1. BaMn2AmO5 (space group P4/mmm): r2SCAN+U Am atomic magnetic moment μ(Am) 5.51 μ_B
2. P6 Pa2 Pu1 Sr3 (space group C2/m, #12): r2SCAN+rVV10 Pa atomic magnetic moment μ(Pa) 0.18 μ_B, Pu atomic magnetic moment μ(Pu) 4.75 μ_B
3. Li1 Mn1 O6 Pu1 (space group P-31c, #163): r2SCAN meta-GGA Mn atomic magnetic moment μ(Mn) 2.39 μ_B, Pu atomic magnetic moment μ(Pu) 1.30 μ_B, O atomic magnetic moment μ(O) -0.05 μ_B
4. Hf3Mn2Ni (space group P4/mmm): r2SCAN meta-GGA Mn atomic magnetic moment μ(Mn) 0.10 μ_B
5. Br6 Mn1 Na3 (space group C2/c, #15): r2SCAN+U+rVV10 Mn atomic magnetic moment μ(Mn) 4.05 μ_B
6. CoGe(BO3)2 (space group R-3): r2SCAN+U Co atomic magnetic moment μ(Co) 2.66 μ_B
7. Fe1 Ga1 Rh2 (space group P4/mmm, #123): r2SCAN meta-GGA Rh atomic magnetic moment μ(Rh) 0.59 μ_B, Fe atomic magnetic moment μ(Fe) 3.41 μ_B
8. Cu1 Li1 Na3 O6 Te1 (space group C2, #5): r2SCAN meta-GGA Cu atomic magnetic moment μ(Cu) 0.67 μ_B
9. Cr1 Sb2 Ti4 (space group I4/mcm, #140): r2SCAN meta-GGA Ti atomic magnetic moment μ(Ti) 0.20 μ_B, Cr atomic magnetic moment μ(Cr) -0.76 μ_B, Sb atomic magnetic moment μ(Sb) -0.03 μ_B
10. Mn4 Ni2 O12 Zn3 (space group C2/c, #15): r2SCAN+U Ni atomic magnetic moment μ(Ni) -1.66 μ_B
11. Fe4 Ni15 Zn1 (space group P4/mmm, #123): r2SCAN meta-GGA Zn atomic magnetic moment μ(Zn) -0.05 μ_B
12. Ca2 O6 Ru1 Zr1 (space group P21/c, #14): r2SCAN meta-GGA Ru atomic magnetic moment μ(Ru) 1.16 μ_B
13. C2 N1 Sc2 Y2 (space group C2/m, #12): r2SCAN meta-GGA Y atomic magnetic moment μ(Y) 0.05 μ_B, Sc atomic magnetic moment μ(Sc) 0.06 μ_B
14. C16H28CoN10O10 (space group P-1, #2): r2SCAN+rVV10 Co atomic magnetic moment μ(Co) 2.61 μ_B
15. Rb2YUS4 (space group P2/m): r2SCAN+rVV10 Y atomic magnetic moment μ(Y) 0.03 μ_B, U atomic magnetic moment μ(U) 2.56 μ_B
16. Co1 Ru1 Sn1 V1 (space group F-43m, #216): r2SCAN meta-GGA V atomic magnetic moment μ(V) 0.56 μ_B, Co atomic magnetic moment μ(Co) 1.57 μ_B